Computed values

vdW-DF2 gives neutral Cuᵢ in GaAl₆P₇ in No. 146 (28 atoms per supercell, pure elements as reference) an E_form of 2.7 eV.
DFT (PBEsol) predicts that Ru2Rh2Co5Pt in C2/m has a density of states N(E) averaged over approximately E_F ± 0.4 eV of 1.409 states/eV per atom, a degree of spin polarisation around E_F of -17.44 % and a largest atomic spin magnetic moment of 1.737 Bohr magnetons.
r2SCAN meta-GGA gives cobalt phosphosulfide in No. 29 a G_VRH of 138.2 GPa, a polycrystalline Young's modulus (Hill) of 321.2 GPa, an isotropic Poisson ratio (VRH) of 0.162, a speed of sound (longitudinal, polycrystalline) of 8.172 km s⁻¹ and a transverse elastic wave velocity in the polycrystal of 5.188 km s⁻¹.
HSE06 hybrid DFT gives I(Te) (next to 1 Ca and 5 La) in CaLa₄Te₅ in No. 87 (sublattice concentration 1/15) (remark: doubtful: it includes the strain energy of another functional's geometry) a substitution energy of 1.3 eV.
r²SCAN+SOC gives In₄NAs₂Sb in No. 160 a density of states N(E) averaged over approximately E_F ± 0.4 eV of 0.102 states/eV per atom.
WC gives the (11-20) surface plane of In₄GaTe₃Se₂ in No. 166 (6.3 Å slab) (remark: doubtful: it includes the strain energy of another functional's geometry) a surface energy σ of 0.4 J/m2.
HSE06 hybrid DFT gives a (100) thin film of Fe₂Pt₂Ni₅ (approximately 12 Å thick, indexed in the ordered unit cell, with Mn on the outermost Ni sites) a calculated bandgap energy of 0.0 eV.
HISS gives a sheet of Ga6Se5S in Cm (1 layer) a calculated min. direct gap of 3.341 eV.
r2SCAN meta-GGA gives the (001) surface plane of MgSnSi₂O₆ in No. 15 (10.3 Å slab) an E_vac − E_CBM of 2.7 eV.
HSE06 hybrid DFT gives Pb(Hg) in Cd₂HgTe₃ in No. 9 (sublattice concentration 1/6) a calculated width of the largest electronic gap close to E_F of 0.806 eV and a calculated electronic gap between occupied and empty levels of 0.806 eV.
PET-OMat-S (machine-learned potential) gives Co₂AgCu₄ in No. 160 a B_0 of 142 GPa.
HSE06 hybrid DFT predicts that Pd substituting for Ge in Ni2Ge in P63/mmc (1 in 12) has a density of states N(E) averaged over approximately E_F ± 0.4 eV of 0.398 states/eV per atom.
DFT (PBEsol) gives the (100) surface plane of ordered Cd₀.₂Zn₀.₈Te in No. 82 (4.9 Å slab) a calculated bandgap energy of 1.8 eV.
OFR2 gives ZrOsFeSn in No. 215 (remark: doubtful: it includes the strain energy of another functional's geometry) a heat of formation of -0.2 eV per atom.
HSE06 hybrid DFT predicts that Ge(C) in lanthanum platinum borocarbide in No. 139 (sublattice concentration 1/5) has a substitution energy of 2.4 eV.
HSE06 hybrid DFT predicts that BeHgS₂ in No. 31 has a calculated bandgap energy of 2.0 eV.
HSE06 hybrid DFT gives PbVO₃Cl in No. 62 a volume per atom of 17 Å^3/atom.
DFT (PBEsol) gives TlHfSe₂Cl in No. 11 a lowest zone-center optical phonon frequency (negative if imaginary) of 24.77 cm^-1.
rSCAN predicts that a 2D sheet of ordered Sb₂S₀.₅Te₂.₅ in No. 12 (1 monolayer) has an ionization potential of 5.0 eV.
r2SCAN meta-GGA gives Pt(Ru) in LaRuSi₂ in No. 11 (sublattice concentration 1/8) a density of states N(E) averaged over approximately E_F ± 0.4 eV of 0.370 states/eV per atom.
SG4 predicts that Zn₂Si₂Bi₃P in No. 1 has a volume per atom of 27 Å^3/atom.
PET-MAD-S 1.6 (machine-learned potential) gives neutral Ru(Au) in RuAuZn₂ in No. 123 (32 atoms per supercell, pure elements as reference) an E_form of 1.7 eV.
r2SCAN meta-GGA predicts that the (101) surface plane of SrNi₂Ge₂ in No. 139 (7.6 Å slab) has a calculated bandgap energy of 0.0 eV. When bulk SrNi2Ge2 (ThCr2Si2 type, I4/mmm) is measured, the band gap is 0 eV (a metal, no gap).
DFT (PBEsol) gives neutral v(Ag) (5-fold site) in Ca₂Ag₃Ga₄Al in No. 115 (30 atoms per supercell, pure elements as reference) an E_form of 0.9 eV.
HSE06 hybrid DFT predicts that the (010) surface plane of SnSeTe in No. 62 (6.0 Å slab) (remark: doubtful: this k-mesh is coarse for a metal) has an E_vac − E_CBM of 4.4 eV.
PET-OMat-S (machine-learned potential) predicts that SnPtS₂Te₂ in No. 44 has a G_VRH of 18.84 GPa, a polycrystalline Young's modulus (Hill) of 46.73 GPa, an isotropic Poisson ratio (VRH) of 0.240, a speed of sound (longitudinal, polycrystalline) of 2.931 km s⁻¹, a transverse elastic wave velocity in the polycrystal of 1.713 km s⁻¹ and a Debye temperature from elastic wave velocities of 187.8 K.
DFT-LDA predicts that AgCu₄In in No. 216 has a density of states N(E) averaged over approximately E_F ± 0.4 eV of 0.341 states/eV per atom.
r²SCAN+rVV10 predicts that the (100) surface plane of Ni₄Cu₅ in No. 139 (11.2 Å slab) has a density of states N(E) averaged over approximately E_F ± 0.2 eV of 0.670 states/eV per atom, a degree of spin polarisation around E_F of -45.72 % and a largest atomic spin magnetic moment of 0.890 Bohr magnetons.
HSE03 gives a (110) film of CdO (about 11 Å thick, with Zn for the outermost Cd) an E_vac − E_CBM of 4.9 eV.
HSE06 hybrid DFT predicts that the (11-20) surface plane of SrNiCuSi in No. 187 (8.1 Å slab) (remark: doubtful: it includes the strain energy of another functional's geometry) has a surface energy σ of 1.1 J/m2.
HSE06 hybrid DFT predicts that Hf3MnN in Cmcm has a calculated bandgap energy of 0.0 eV.
DFT-LDA predicts that Cs2TlCl5 in I4mm has a calculated electronic gap between occupied and empty levels of 2.152 eV.